DFT results

compound, case, theory, remark, result
"loss of one H atom from adsorbed (CH₃)₃CNH₂ to the Rh(111) surface, leaving CH₃C(CH₂)(CH₃)NH₂* and H*, at a fluorine precoverage of 9.9 atoms per nm²", 1.01 nm² cell, optB88-vdW//rev-vdW-DF2, the same calculation in rev-vdW-DF2 missed its lab check on clean surfaces' barriers; any barrier to entering the layer is left out, transition-state energy relative to the gas-phase reactant -1.82 eV
the transition state of the gas-phase protolysis AlFI2 + HI → AlI3 + HF, singlet path, ωB97X-D3(BJ), -, imaginary-mode wavenumber (magnitude) 788 cm⁻¹; Hirshfeld charge of the first reactant fragment -0.14 e
baddeleyite-type hafnium dioxide, "Sr_Hf–V_O center, charge +1, spin 1/2, on the O site with 3 Hf at a mean 2.08 Å, about C1 symmetry, nucleus: O with 3 Hf at 2.04 to 2.20 Å, 2.97 Å from the atom with the most spin", HSE06, this charge is never the stable one, ¹⁷O Fermi contact term -2.89 MHz; ¹⁷O dipolar hyperfine coupling T (A∥ = a_iso + 2T) -3.34 MHz; eQV_zz/h at the ¹⁷O nucleus 1.34 MHz; EFG asymmetry parameter η 0.89; spin density integrated over the atom's Voronoi cell 0.018 electrons; atomic s spin population ρ_s (PAW sphere) 0.001 electrons
layered perovskite Sr₄Ti₃O₁₀ (Ruddlesden-Popper) with 2 La and 2 Na in place of Sr for every 2 formula units, "lowest arrangement found, stress-free, space group Pc, the ideal Ruddlesden-Popper cell's axes a ≤ b", PBEsol on r2SCAN+rVV10 geometries, this method missed its lab check; the Ruddlesden-Popper cell can't hold tilts that may lower it; its symmetry isn't settled, optical relative permittivity parallel to a 5.58; optical dielectric constant along the b axis 5.58; clamped-ion dielectric constant in the c direction 5.01